- CHCHC adsorbed on the Ru(10-15) surface: rev-vdW-DF2 adsorbate net charge from Bader charge analysis -0.80 e, adsorbate-induced work function change, one adsorbate per 1.35 nm² -0.14 eV, highest-frequency harmonic mode of the adsorbate 3003 1/cm
- Mo(NtBu)2(NMe2)2 adsorbed on hydroxylated monoclinic ZrO2(-111), with 4.5 bridging OH per nm², molecularly adsorbed at 0.56 per nm²: r2SCAN+rVV10 (remark: a bond of the surface opens) Q<sub>Bader</sub>(adsorbate), net 0.07 e, change in vacuum level on adsorption -0.60 eV
- SiMe3(NMe2) adsorbed on bare anatase TiO2(101), molecularly adsorbed at 0.86 per nm²: r2SCAN+rVV10 Q<sub>Bader</sub>(adsorbate), net 0.12 e, change in vacuum level on adsorption -0.89 eV
- SiHCH<sub>3</sub> adsorbed on the Cu(111) surface: rev-vdW-DF2 adsorbate net charge from Bader charge analysis 0.19 e, adsorbate-induced work function change, one adsorbate per 0.9 nm² -0.63 eV, highest-frequency harmonic mode of the adsorbate 3037 1/cm
- CCHCHCHCCC adsorbed on NiAl(110) exposing both Al and Ni atoms: rev-vdW-DF2 adsorbate net charge from Bader charge analysis -2.68 e, adsorbate-induced work function change, one adsorbate per 0.94 nm² -0.55 eV, highest-frequency harmonic mode of the adsorbate 3077 1/cm
- SiH<sub>2</sub>I adsorbed on the Mo(321) surface: rev-vdW-DF2 (remark: some starts fell apart, so it may be short-lived) adsorbate net charge from Bader charge analysis -0.58 e, adsorbate-induced work function change, one adsorbate per 1.11 nm² 0.29 eV, highest-frequency harmonic mode of the adsorbate 1424 1/cm
- benzaldehyde adsorbed on bare θ-TaN(0001), ending in Ta, molecularly adsorbed at 1.12 per nm²: r2SCAN+rVV10 (remark: the surface is metastable, as it has a lower form) Q<sub>Bader</sub>(adsorbate), net -2.74 e, work function change upon adsorption -0.88 eV
- TaBr2 adsorbed on Si-terminated TaSi2(10-12): rev-vdW-DF2 adsorbate net charge from Bader charge analysis 0.17 e, adsorbate-induced work function change, one adsorbate per 1.53 nm² 0.11 eV, highest-frequency harmonic mode of the adsorbate 243 1/cm
- atomic Ir adsorbed on Ir(111) precovered with 7.8 CO per nm², simulation cell of 1.03 nm² in the surface plane: rev-vdW-DF2 adsorbate net charge from Bader charge analysis 0.26 e, adsorption-induced work function change -0.01 eV, highest-frequency harmonic mode of the adsorbate 192 1/cm
- RuO(OH) adsorbed on Al-terminated RuAl(100): rev-vdW-DF2 adsorbate net charge from Bader charge analysis -2.31 e, adsorbate-induced work function change, one adsorbate per 1.07 nm² 0.48 eV, highest-frequency harmonic mode of the adsorbate 3674 1/cm
- NH<sub>3</sub> adsorbed on α-cristobalite SiO<sub>2</sub>(101) with 4.9 NH<sub>2</sub> per nm², molecularly adsorbed at 0.61 per nm²: r2SCAN+rVV10 (remark: the surface is metastable, as it has a lower form) Q<sub>Bader</sub>(adsorbate), net 0.01 e, change in vacuum level on adsorption 0.09 eV
- hydroxylated monoclinic HfO<sub>2</sub>(-111) with 2.3 terminal OH, 2.3 bridging OH and 2.3 H<sub>2</sub>O per nm², with BF<sub>3</sub> adsorbed, molecularly adsorbed at 0.76 per nm²: r2SCAN+rVV10 (remark: a bond of the surface opens) Q<sub>Bader</sub>(adsorbate), net -0.02 e, change in vacuum level on adsorption 0.40 eV
- PFO adsorbed on Rh(111): rev-vdW-DF2 adsorbate net charge from Bader charge analysis -0.16 e, adsorbate-induced work function change, one adsorbate per 1.01 nm² 0.35 eV, highest-frequency harmonic mode of the adsorbate 974 1/cm
- CH<sub>3</sub>NC/ScSi(010) (Sc/Si-terminated, axis convention c < a < b): rev-vdW-DF2 adsorbate net charge from Bader charge analysis -2.01 e, adsorbate-induced work function change, one adsorbate per 1.16 nm² 0.11 eV, highest-frequency harmonic mode of the adsorbate 2984 1/cm
- SiC adsorbed on Al/Rh-terminated RhAl(110): rev-vdW-DF2 adsorbate net charge from Bader charge analysis -1.04 e, adsorbate-induced work function change, one adsorbate per 1.01 nm² -0.07 eV, highest-frequency harmonic mode of the adsorbate 834 1/cm
- MoO<sub>2</sub>Cl<sub>2</sub> adsorbed on Cl-terminated Ge(100)-(2×1) with one Cl per dimer atom, molecularly adsorbed at 0.78 per nm²: r2SCAN+rVV10 Q<sub>Bader</sub>(adsorbate), net -0.04 e, change in vacuum level on adsorption -0.19 eV